First-principles data

Mn3Ca2O8 (C2/m)
functional: Boltzmann equation in r2SCAN+U
share of the lattice thermal conductivity that is tunnelling between modes at 300 K by the Boltzmann equation in r2SCAN+U: 2.00 %
mean width of the phonons, as a share of their frequency, in r2SCAN+U at 300 K: 0.8 %

VY3O6 (R-3)
functional: Boltzmann equation in r2SCAN+U
share of the lattice thermal conductivity that is tunnelling between modes at 300 K by the Boltzmann equation in r2SCAN+U: 13.78 %
mean width of the phonons, as a share of their frequency, in r2SCAN+U at 300 K: 2.8 %

GaZn2AgSe4 (I-42m)
functional: r2SCAN+rVV10
volume: 23.4 Å³ per atom

Sc2HgO4 (Fd-3m)
functional: r2SCANh
calculated least direct gap: 2.73 eV
calculated band gap with spin-orbit coupling: 2.66 eV
density: 6.35 g/cm³
energy above competing phases: 41 meV/atom

Y2CSe (P63/mmc)
functional: HSE
calculated band gap: 0.51 eV

FeIrBr6 (C2), temperature: 300
functional: r2SCAN+U+rVV10
share of the heat-carrying phonons' scattering that is by four-phonon collisions at 300 K by the Boltzmann equation in r2SCAN+U: 8.0 %
free path beyond which half of the heat is carried at 300 K by the Boltzmann equation in r2SCAN+U: 31.7 nm

TiNb4C4 (C2/m), spin-orbit: if heavy
functional: r²SCAN
resistivity at 300 K of a square wire 8 nm wide in r2SCAN, with any correction for spin-orbit coupling: 38.9 μΩ cm

layered hexagonal MoMgN2
functional: ensemble Monte Carlo (on r2SCAN's valleys corrected by HSE06)
remark: with couplings borrowed from higher states
electron mobility along the field by Monte Carlo: 270 cm²/(V s)
mean energy of electrons at 100 kV/cm: 0.068 eV
mean velocity of electrons over their first 50 nm at 100 kV/cm: 1.07 10⁷ cm/s
drift velocity of electrons at 100 kV/cm: 1.12 10⁷ cm/s

Ga2InNi3 (10-11) surface (P6/mmm), nonmagnetic calculation
functional: r²SCAN
work function: 4.35 eV

In2Cu2SiS6 (111) surface (Cc)
functional: r2SCAN+rVV10
remark: may be polar
surface energy: 0.56 J/m²

Hg2MgSe2S (Cmc2_1)
functional: r2SCAN+rVV10
volume: 26.7 Å³ per atom

FeCuPb2Sr2O6 (Pnc2)
functional: r2SCAN+U
highest vibration at Γ, without the longitudinal shift: 721 cm⁻¹
share of the strongest infrared line in the strength of all: 31 %
strength of the strongest infrared line: 3249 km/mol per formula unit
strength per volume of all the infrared lines: 55.63 km/mol per Å³
frequency of the strongest infrared line: 334 cm⁻¹

TiNaKO3 (C2/c)
functional: r2SCAN+rVV10
density: 3.12 g/cm³
energy above competing phases: -14 meV/atom
cohesive energy: 5.30 eV/atom

orthorhombic SnZnN2 (Pna2_1)
functional: r2SCAN+rVV10
lattice thermal conductivity along a at 300 K by the Boltzmann equation in r2SCAN: 47.16 W/(m K)
lattice thermal conductivity along b at 300 K by the Boltzmann equation in r2SCAN: 46.71 W/(m K)
lattice thermal conductivity along c at 300 K by the Boltzmann equation in r2SCAN: 48.59 W/(m K)
free path beyond which half of the heat is carried at 300 K by the Boltzmann equation in r2SCAN: 270.2 nm
mean lattice thermal conductivity with one isotope of each element at 300 K by the Boltzmann equation in r2SCAN: 55.79 W/(m K)
share of the heat-carrying phonons' scattering that is by four-phonon collisions at 300 K by the Boltzmann equation in r2SCAN: 5.7 %

normal spinel Ga2MnO4
functional: r2SCAN+U
calculated least direct gap: 2.27 eV

Ti4Li2O9 (P-3c1)
functional: r²SCAN
bulk modulus: 141 GPa